Computed values

Within DD-PBE0 on HSE06 geometries, Be on C's site next to Be on C's site in C [Fd-3m] (charge +1, spin 1/2, about Cs symmetry, nucleus: C with 3 C at 1.50 to 1.57 Å and 1 Be at 1.60 Å, 4.06 Å from the atom with the most spin) is found to have an A_iso(¹³C) of 23.7 MHz, a ¹³C anisotropic hyperfine parameter b (A∥ = a + 2b) of 10.1 MHz and a site spin magnetisation (Voronoi-cell integration) of 0.073 electrons.
A pair made of boron incorporated on the silicon sublattice and magnesium incorporated on the silicon sublattice in 4H-SiC [No. 186] (4H polytype, charge -2, spin 1/2, on the quasi-cubic site of Si and the quasi-cubic site of Si, about C1 symmetry, nucleus: C with 1 B at 1.78 Å and 3 Si at 1.88 to 1.90 Å, 2.63 Å from the atom with the most spin) was studied in DD-PBE0 on HSE06 geometries, where its A_iso(¹³C) equals 50.7 MHz, its ¹³C anisotropic hyperfine parameter b (A∥ = a + 2b) equals 8.48 MHz and its site spin magnetisation (Voronoi-cell integration) equals 0.084 electrons.